With r²SCAN+rVV10, we obtain for the monoclinic MoO₂ (101̄)/CuCl (110) interface (remark: this method failed a lab check: work of separation) a work of interfacial separation of 0.236 J/m^2. With r²SCAN, we obtain for a film of Sr₃Ti on a-ZrO₂ (remark: a learned potential made the glass) a work function of the separated electrode of 2.78 eV. Calculations on the Sb₂Te₃ (0001)/AlTaO₄ (010) interface with r²SCAN+rVV10 yield a work of interfacial separation of 0.329 J/m^2, a smallest cross-interface atomic separation of 3.06 Å and an interface dipole potential of -0.310 eV. With r²SCAN+rVV10, we obtain for the Ni (111)/LiNbO₂ (0001) interface (remark: this method failed a lab check: work of separation) a work of interfacial separation of 0.983 J/m^2. With r²SCAN+rVV10, we obtain for the Te (101̄0)/LaYO₃ (100) interface a work of interfacial separation of 0.711 J/m^2, a smallest cross-interface atomic separation of 2.32 Å and an interface dipole potential of 0.959 eV. Calculations on SnO/PtTeS bilayer with r²SCAN+rVV10 with HSE06 band edges (remark: this method failed a lab check: barrier for holes) yield an E_v(PtTeS) - E_v(SnO) of 0.173 eV. With r²SCAN+rVV10, we obtain for the CdCN₂ (011̄2)/MgF₂ (101) interface a work of interfacial separation of 0.504 J/m^2, a smallest cross-interface atomic separation of 2.28 Å and an interface dipole potential of -0.659 eV. With r²SCAN+rVV10 with HSE06 band edges, we obtain for F-43m CdSe(110) on Immm LiC(011) an E_v(CdSe) - E_v(LiC) of 1.76 eV and an E_c(CdSe) - E_c(LiC) of -1.49 eV. With r²SCAN+rVV10 with HSE06 band edges, we obtain for Bi₂O₃ (010) on Ca₂SnO₄ (010) an E_v(Bi₂O₃) - E_v(Ca₂SnO₄) of 0.709 eV and an E_c(Bi₂O₃) - E_c(Ca₂SnO₄) of -0.706 eV. Calculations on P213 CoSi(110) on P-4m2 InGaSb2(100) [zincblende (110)] with r²SCAN+rVV10 (remark: this method failed a lab check: work of separation) yield a work of interfacial separation of 1.51 J/m^2. Calculations on the a-SiO₂/a-HfO₂ interface with Ba–Nb oxide interlayer (cation ratio 75:25) with r²SCAN (remark: a learned potential made the glass) yield a ΔV_th of -1.18 V, an increase in total thickness (Δd) of 3.15 Å and a (E − E_crystalline oxide) per cation of -1.32 eV. With r²SCAN, we obtain for the a-SiO₂/a-HfO₂ interface with Mo–Sr oxide interlayer (cation ratio 50:50) (remark: a learned potential made the glass) a ΔV_th of -0.616 V, an increase in total thickness (Δd) of 3.48 Å and a (E − E_crystalline oxide) per cation of -0.966 eV. With HSE06 with spin-orbit coupling where it matters, over all directions, we obtain for beta-Sr₂SiO₄ (space group P2₁/c) a conduction-band effective mass of 0.43 m_e. Calculations on the AlB₂ (0001)/Ba₂NF (0001) interface with r²SCAN+rVV10 with HSE06 band edges (remark: this method failed a lab check: a barrier's change between two metals on one substrate) yield an electron injection barrier of 1.48 eV and a hole injection barrier of 0.359 eV. Calculations on the hexagonal MoS₂ (0001)/YCuO₂ (112̄0) interface with r²SCAN+rVV10 yield a work of interfacial separation of 0.497 J/m^2, a smallest cross-interface atomic separation of 2.93 Å and an interface dipole potential of 0.559 eV. Calculations on ZnGa₂Te₄ (100) on Si (100) with r²SCAN+rVV10 with HSE06 band edges yield an E_v(ZnGa₂Te₄) - E_v(Si) of 0.116 eV and an E_c(ZnGa₂Te₄) - E_c(Si) of 0.540 eV. Calculations on the TiSi₂ (111) [Fddd]/Na₂Te (111) interface with r²SCAN+rVV10 with HSE06 band edges (remark: this method failed a lab check: a barrier's change between two metals on one substrate) yield an electron injection barrier of 1.41 eV and a hole injection barrier of 1.31 eV. With r²SCAN+rVV10 with HSE06 band edges, we obtain for Fm-3m Au(111) on P21 HfZrO4(102) [ferroelectric hafnia (210)] (remark: this method failed a lab check: a barrier's change between two metals on one substrate) an electron injection barrier of 2.80 eV and a hole injection barrier of 2.92 eV. Calculations on CaCd₂Sb₂ (101̄1) on MgO (100) with r²SCAN+rVV10 with HSE06 band edges yield an E_v(CaCd₂Sb₂) - E_v(MgO) of 3.12 eV and an E_c(CaCd₂Sb₂) - E_c(MgO) of -3.00 eV. Calculations on the ZrRu (110)/Ta₃N₅ (001) interface with r²SCAN+rVV10 yield a smallest cross-interface atomic separation of 2.09 Å and an interface dipole potential of 1.22 eV. Calculations on ThCu₂P₂ (101̄1) on SnO₂ (100) with r²SCAN+rVV10 with HSE06 band edges yield an E_v(ThCu₂P₂) - E_v(SnO₂) of 3.31 eV and an E_c(ThCu₂P₂) - E_c(SnO₂) of 0.802 eV. Calculations on the Ta (110)/YGe₃ (001) interface, lattice match 3 with r²SCAN+rVV10 yield a work of interfacial separation of 3.19 J/m^2, a smallest cross-interface atomic separation of 2.51 Å and a work function of Ta minus that of YGe₃ of 0.895 eV. With r²SCAN+rVV10 with HSE06 band edges, we obtain for I4/mmm Ba3In2O6(001) on Fm-3m PbS(100) an E_v(Ba₃In₂O₆) - E_v(PbS) of -2.26 eV and an E_c(Ba₃In₂O₆) - E_c(PbS) of -0.592 eV. Calculations on the Ni (110)/bcc W (100) interface, lattice match 2 with r²SCAN+rVV10 yield a work of interfacial separation of 5.16 J/m^2, a smallest cross-interface atomic separation of 2.23 Å and a work function of Ni minus that of W of 0.0408 eV.